compound, symmetry, case, functional, remark, isotropic hyperfine coupling constant of ¹⁷⁷Hf [MHz], ¹⁷⁷Hf anisotropic hyperfine parameter b (A∥ = a + 2b) [MHz]
monoclinic HfO2, -, "pair made of a N substitutional on O and a Ca substitutional on Hf, charge +1, spin 1, on the O site with 3 Hf at a mean 2.08 Å, about C1 symmetry, nucleus: Hf with 6 O at 2.04 to 2.20 Å and 1 N at 2.30 Å, 2.3 Å from the atom with the most spin", PBEsol on HSE06 geometries, the isotropic part lacks core polarization, 11.8, 3.70
HfZrO4, Pc, "C on O's site next to La on Hf's site, polar orthorhombic phase, Hf and Zr in alternate (001) planes, charge 0, spin 1/2, on the O site with 2 Hf and 2 Zr at a mean 2.19 Å, about C1 symmetry, nucleus: Hf with 6 O at 2.00 to 2.30 Å and 1 C at 2.17 Å, 2.17 Å from the atom with the most spin", DD-PBE0 on HSE06 geometries, this charge is never the stable one; the isotropic part lacks core polarization, 3.63, 2.06
HfSiO4, I41/amd, "Al on Si's site next to Si on Hf's site, charge -2, spin 1/2, about C1 symmetry, nucleus: Hf with 8 O at 2.07 to 2.25 Å, 3.15 Å from the atom with the most spin", HSE06, the isotropic part lacks core polarization, 4.85, 0.30
cubic Y2O3, Ia-3, "pair made of a Hf substitutional on Y and an Al substitutional on Y, charge 0, spin 1/2, on the Y site with 6 O at a mean 2.28 Å and the Y site with 6 O at a mean 2.28 Å, about C1 symmetry, nucleus: Hf with 6 O at 2.00 to 2.20 Å, part of the defect, 5.19 Å from the atom with the most spin", r²SCAN on HSE06 geometries, hardly checked against measurements for such a metal; the isotropic part lacks core polarization, 14.7, 0.20
alpha-quartz SiO2, -, "pair made of a S substitutional on O and a Hf substitutional on Si, charge +3, spin 1/2, about C1 symmetry, nucleus: Hf with 6 O at 1.89 to 2.56 Å, part of the defect, 3.84 Å from the atom with the most spin", r²SCAN on HSE06 geometries, the isotropic part lacks core polarization, -1.04, 0.20
A-La2O3, -, "pair made of a vacant O site and a Hf substitutional on La, charge -3, spin 1, on the O site with 4 La at a mean 2.39 Å, about Cs symmetry, nucleus: Hf with 3 O at 2.04 Å, part of the defect, 3.44 Å from the atom with the most spin", DD-PBE0 on HSE06 geometries, hardly checked against measurements for such a metal; the ground state is unsure; the isotropic part lacks core polarization, -76.6, -3.25
θ-Al2O3, C2/m, "pair made of a vacant Al site and a Hf substitutional on Al, charge +1, spin 3/2, on the Al site with 4 O at a mean 1.77 Å and the Al site with 4 O at a mean 1.77 Å, about Cs symmetry, nucleus: Hf with 6 O at 1.98 to 2.16 Å, part of the defect, 3.41 Å from the atom with the most spin", PBEsol on HSE06 geometries, the ground state is unsure; the isotropic part lacks core polarization, -4.94, 0.52